Simulation summary

When AuNi3 [R-3m] is calculated with EAM (force field) (remark: without LO-TO splitting), the highest optical phonon frequency at Γ is 274 1/cm.